Computed values

With r2SCAN+rVV10//rev-vdW-DF2, we obtain for HCHO* → HCO* + H* on Ru(0001) precovered with 5.9 C2H5/nm² (1.02 nm² surface supercell) (remark: the same calculation in rev-vdW-DF2 missed its lab check on clean surfaces' barriers) an energy barrier for the surface reaction from the adsorbed initial state of 0.15 eV and a coverage-induced shift of the transition-state energy from its clean-surface value, both relative to the gas phase of 0.73 eV.
With optB88-vdW//rev-vdW-DF2, we obtain for the reaction SiH4* → SiH3* + H* on Si-terminated Mo3Si(110) precovered with 3.7 PF3 per nm² (1.35 nm² cell) (remark: the same calculation in rev-vdW-DF2 missed its lab check on clean surfaces' barriers; the layer rearranges into a higher form than its reference, and a lower one may exist) an energy barrier for the surface reaction from the adsorbed initial state of 0.21 eV, a reverse reaction barrier with respect to separately adsorbed products of 0.01 eV, a transition-state energy referenced to the vapour-phase reactant of -0.70 eV and a coverage-induced shift of the transition-state energy from its clean-surface value, both relative to the gas phase of 0.34 eV.
Calculations on the reaction CH3NCH* → CH3NC* + H* on Si-terminated Mo5Si3(110) with RPBE//rev-vdW-DF2 (remark: the barrier may be too low, as DFT didn't follow the whole path; a much lower path may exist) yield an energy barrier for the surface reaction from the adsorbed initial state of 0.87 eV.
Calculations on the fragmentation of adsorbed AlH(CH3)2 into AlH(CH3) and CH3 adspecies on Al-terminated NiAl(100) with rev-vdW-DF2 (remark: this method missed its lab check; the saddle has no imaginary mode on a rigid slab) yield an energy barrier for the surface reaction from the adsorbed initial state of 0.00 eV and a transition-state energy referenced to the vapour-phase reactant of -2.17 eV.
With rev-vdW-DF2, we obtain for the reaction Sc(Me-amd)Cp2* → ScCp2* + Me-amd* on Al/Sc-terminated Al3Sc(111) precovered with 2.5 CH3CH(CH2)CH3 per nm² (2.03 nm² cell, Me-amd: N,N'-dimethylacetamidinate) (remark: this method missed its lab check on clean surfaces' barriers; the barrier may be far too high, as the path may not begin at the reactant's lowest pose) an energy barrier for the surface reaction from the adsorbed initial state of 2.41 eV and a transition-state energy referenced to the vapour-phase reactant of 1.04 eV.
With rev-vdW-DF2, we obtain for the reaction AlH2(dmap)* → AlH(dmap)* + H* on Al/Cu-terminated θ-CuAl2(101) (dmap: 1-dimethylamino-2-propoxide) (remark: this method missed its lab check; a bond is so stretched that an adsorbate may be little more than its pieces; the path may not begin at the reactant's pose) an energy barrier for the surface reaction from the adsorbed initial state of 0.28 eV.
With RPBE//rev-vdW-DF2, we obtain for Ir(acac)(CO)2* → Ir(CO)2* + acac* on Ir(111) with 7.4 O per nm² preadsorbed (1.61 nm² cell, acac: acetylacetonate) (remark: the barrier may be far too high, as the path may not begin at the reactant's lowest pose; DFT didn't follow the whole path; the reactant is unbound in this method, so this means little) an energy barrier for the surface reaction from the adsorbed initial state of 1.91 eV.
With r2SCAN+rVV10//rev-vdW-DF2, we obtain for the surface reaction Hf(NH)Br(ads) → Hf(HBr)N(ads) on HfN(100) with Hf/N termination (remark: the same calculation in rev-vdW-DF2 missed its lab check; the path's real top is probably higher; only an estimate, as no saddle converged) an energy barrier for the surface reaction from the adsorbed initial state of 3.67 eV.
With r2SCAN+rVV10//rev-vdW-DF2, we obtain for AlH2(N(CH3)2)(a) → AlH(N(CH3)2)(a) + H(a) on Ni2Al3 (10-11) with Al termination (remark: the same calculation in rev-vdW-DF2 missed its lab check) an energy barrier for the surface reaction from the adsorbed initial state of 0.55 eV and a transition-state energy referenced to the vapour-phase reactant of -2.31 eV.
With rev-vdW-DF2, we obtain for the reaction SiCl3F* → SiCl3* + F* on Si-terminated HfSi(210) (axes b < c < a) (remark: this method missed its lab check; the path may rise further; only an estimate, as no saddle converged; further bonds break past the saddle) an energy barrier for the surface reaction from the adsorbed initial state of 0.12 eV and a transition-state energy referenced to the vapour-phase reactant of -0.49 eV.
Calculations on the reaction SiHCl3* → SiHCl2* + Cl* on Si-terminated tetragonal MoSi2(112) precovered with 4.0 PF3 per nm² (1.24 nm² surface supercell) with RPBE//rev-vdW-DF2 (remark: an adsorbed state may be short-lived; the layer has a lower arrangement that the search missed; the search may have missed a lower arrangement of the layer; only an estimate, as no saddle converged; the reactant is unbound in this method, so this means little) yield an energy barrier for the surface reaction from the adsorbed initial state of 1.20 eV.
With rev-vdW-DF2, we obtain for AlH(CH3)2* dissociation to AlH(CH3)* and CH3* on Al-precovered, Al-terminated Al3Ti(110) (17.1 added atoms/nm²) (1.4 nm² surface supercell) (remark: this method missed its lab check on clean surfaces' barriers; the barrier may be too high, as the path starts above the reactants' lowest state) an energy barrier for the surface reaction from the adsorbed initial state of 0.38 eV, a reverse reaction barrier with respect to separately adsorbed products of 0.21 eV and a transition-state energy referenced to the vapour-phase reactant of -0.81 eV.
With r2SCAN+rVV10//rev-vdW-DF2, we obtain for CH3OH* dissociation into CH3* and OH* on Mo(110) with 1.8 preadsorbed CH2CHCHCH2 per nm² (1.12 nm² surface supercell) (remark: the same calculation in rev-vdW-DF2 missed its lab check on clean surfaces' barriers; the layer has a lower arrangement that the search missed) an energy barrier for the surface reaction from the adsorbed initial state of 0.99 eV, a reverse reaction barrier with respect to separately adsorbed products of 3.17 eV and a coverage-induced shift of the transition-state energy from its clean-surface value, both relative to the gas phase of -0.03 eV.
Calculations on formation of cyclo[CCH2CH2CHCHCH2CHCH]* and H* from cyclo[CCH2CH2CHCHCH2CH2CH]* on the Rh(100) facet with r2SCAN+rVV10//rev-vdW-DF2 (remark: the same calculation in rev-vdW-DF2 missed its lab check) yield an energy barrier for the surface reaction from the adsorbed initial state of 0.03 eV.
With RPBE//rev-vdW-DF2, we obtain for the reaction Ru(tmm)(CO)3* → Ru(CH2C(CH)CH2)(CO)3* + H* on Al-terminated RuAl(100) precovered with 1.9 tmm per nm² (1.61 nm² cell, tmm: trimethylenemethane) (remark: the reactant is unbound in this method, so this means little) an energy barrier for the surface reaction from the adsorbed initial state of 0.84 eV.
With RPBE//rev-vdW-DF2, we obtain for the reaction Zr(MeCp)* → Zr* + (MeCp)* on Al-terminated D023-ZrAl3(110) an energy barrier for the surface reaction from the adsorbed initial state of 2.43 eV.
With rev-vdW-DF2, we obtain for SiH3CH3* → SiH2CH3* + H* on Ni/Si-terminated NiSi(111) with 5.2 preadsorbed CH3 per nm² (1.16 nm² surface supercell) (remark: this method missed its lab check on clean surfaces' barriers; DFT didn't follow the whole path) an energy barrier for the surface reaction from the adsorbed initial state of 0.53 eV, a reverse reaction barrier with respect to separately adsorbed products of 0.60 eV and a coverage-induced shift of the transition-state energy from its clean-surface value, both relative to the gas phase of 0.46 eV.
With optB88-vdW//rev-vdW-DF2, we obtain for adsorbed CH3CH(CH3)N → adsorbed CH3C(CH3)N + adsorbed H on η2-CuAl(001) with Al/Cu termination, lattice axes labelled so that b < c < a (remark: the same calculation in rev-vdW-DF2 missed its lab check) an energy barrier for the surface reaction from the adsorbed initial state of 0.06 eV.
With RPBE//rev-vdW-DF2, we obtain for the reaction Ti(N(CH3)2)2Cl2* → Ti(N(CH3)2)2Cl* + Cl* on Si-terminated C54-TiSi2(111) precovered with 17.6 Ti per nm² (1.36 nm² cell) (remark: the program warned about an electronic state; an adsorbed state may be short-lived; it may split as it lands) an energy barrier for the surface reaction from the adsorbed initial state of 0.11 eV.
With r2SCAN+rVV10//rev-vdW-DF2, we obtain for the reaction Rh(CH2CHCH2)(CO)2* → Rh(CO)2* + CH2CHCH2* on Si-terminated MnP-type RhSi(011) (axes b < a < c) precovered with 7.6 CH3 per nm² (1.58 nm² surface supercell) (remark: the same calculation in rev-vdW-DF2 missed its lab check on clean surfaces' barriers; the layer rearranges into a higher form than its reference, and a lower one may exist; the saddle has no imaginary mode on a rigid slab; the search may have missed a lower arrangement of the layer) an energy barrier for the surface reaction from the adsorbed initial state of 0.30 eV.